Computed values

elementary step IrCl2* → IrCl* + Cl* at the Al/Ir-terminated (110) surface of IrAl by harmonic transition-state theory on RPBE//rev-vdW-DF2 (remark: only an estimate, as no saddle converged) => log₁₀ of the forward rate constant kf (s⁻¹) at 200 °C 11.4, log₁₀ of the forward rate constant kf (s⁻¹) at 300 °C 11.7, log₁₀ of the forward rate constant kf (s⁻¹) at 400 °C 11.9, common logarithm of the rate constant of the back reaction in s⁻¹ per site, at 300 °C and unit coverages 9.1
amorphous Al2O3 surface with an OH density of 7.2 nm⁻², reaction C4H12NOSi* + H* → C4H13NOSi at a full inhibitor layer of bis(dimethylamino)dimethylsilane (bound by SiMe2(NMe2)2 + H* → SiC4H12N* + C2H7N; 1.8 per nm²), 1.11 nm² periodic slab model by transition-state theory on optB88-vdW//r²SCAN+rVV10 (remark: r2SCAN+rVV10 missed its lab check on layers' densities and losses; one patch of a glass that a learned potential made; the slab has a lower form) => Arrhenius Ea of the forward reaction at 250 °C 0.28 eV, log10 of the forward rate constant in s⁻¹ at 250 °C 10.2, log10(k_rev/s⁻¹) at 250 °C 12.4, kB T² d ln k_des/dT for the gaseous product at 250 °C 1.42 eV, base-10 logarithm of the product desorption rate constant in s⁻¹ at 250 °C 5.2
interstitial O in amorphous InGaZnO4 of low density (4.75 g/cm³), at a site where it rests at charge 0 as a peroxide ion, with O bonded to Ga at 1.89 Å, In at 2.15 Å, and O bonded to Zn at 2.05 Å, In at 2.22 Å by HISS (remark: a learned potential made the glass; not checked against measurements, and a related check on crystals missed; one site in one model; includes a lasting rearrangement of the glass) => (-2/0) transition level below the conduction band 1.57 eV, (-2/0) transition level above the valence band 1.89 eV
Σ83 (119)[1-10] symmetric tilt grain boundary in diamond-cubic Si by r2SCAN (remark: a lower structure may exist; may depend on the cell's size) => distance from the center of the largest interstitial hole to the nearest nucleus 3.01 angstrom
Ti5Si4 in No. 92 by rev-vdW-DF2 => ω_max (no LO–TO splitting) 456 cm-1, E_ZPE 0.051 eV atom⁻¹, vibrational contribution to the molar entropy at 298 K, per mole of formula units 195.0 J/(mol K)
gas-phase reaction ZnMe(OiPr) → Zn(OiPr) + Me by a collision-limit estimate on CCSD(T)//PBE0-D3(BJ) (remark: not checked against measurements) => common logarithm of an upper bound on the high-pressure-limit rate constant in s⁻¹ at 200 °C -18.0, common logarithm of an upper bound on the high-pressure-limit rate constant in s⁻¹ at 300 °C -11.7, common logarithm of an upper bound on the high-pressure-limit rate constant in s⁻¹ at 400 °C -7.3
Sc-doped tetragonal (P42/nmc) ZrO2 with Sc on 6.25% of cation sites and compensating vacancies on 1.56% of O sites, epitaxially strained to the (111) plane of the polar phase at +2% biaxial strain, in its own lowest-energy orientation, single Zr30Sc2O63 SQS by r2SCAN (remark: the same calculation in r2SCAN+rVV10 missed its lab check; the tetragonal cell is distorted, and is tetragonal only on average) => one third of the trace of the static dielectric tensor at fixed strain 33.9, clamped out-of-plane static dielectric constant, with the fourfold axis tilted about 55° from the normal 27.6, minimum principal value of the static relative permittivity tensor at fixed strain 19.8, intermediate principal static κ at fixed strain 33.0, greatest principal value of the static relative permittivity tensor at zero strain change 48.9
substrate-free 1L-InSe with one adsorbed Bi atom by HSE06 (remark: the defect holds the carrier little better than the perfect sheet does; such values missed their lab check) => (+1/+2) double donor level above the valence band -0.20 eV, (+1/+2) double donor level below the conduction band 2.46 eV, CTL (+2/+1) w.r.t. vacuum -6.63 eV
third transition state in the aqueous cleavage of the V-O bond of VO(OH)2-OVO(OH)2 (a cluster model of V2O5) by H2O2 (keeping its O-O bond), 3 further explicit waters, etchant at 1 mol/L, a path on which the metal first binds the new group; at this point: V-O forms and H transfer by B3LYP-D4/C-PCM => length of the V–O bond to the leaving group 1.757 angstrom, imaginary-mode frequency νi (magnitude) 108 cm-1, internuclear distance of the nascent V–O bond 2.568 angstrom, ∠(forming bond, bond to LG) 138 °
gaseous WO(OMe)4 by PBE0-D3(BJ) => d_min(W-O), central atom to ligand 1.692 angstrom, r_max(W–O), central atom to ligand 1.901 angstrom, q(W) of the central atom, IAO 2.00 e, net Bader charge on the W center 3.08 e
β-gallium oxide in No. 12, point defect Cl_O, lowest-energy configuration for each charge state by HSE06 (remark: not checked against measurements) => lowest principal value of the elastic dipole tensor for q = +1, EF = E_VBM (positive = expansive) 8.4 eV, middle eigenvalue of the elastic dipole tensor, charge state +1, EF at the valence band maximum (positive for lattice expansion) 10.9 eV, largest principal value of the elastic dipole tensor in charge state +1 with the Fermi level at the VBM (positive for lattice expansion) 14.9 eV
amorphous In-Ga-Zn-O (In:Ga:Zn = 4:1:1), In atom (bonded to 7 O at 2.05 to 2.55 Å), defect-free quenched configuration #3 by r²SCAN with semicore states (remark: such values missed their lab check, which had only other elements; a learned potential made the glass) => nuclear quadrupole interaction constant C_Q(¹¹⁵In) -340 MHz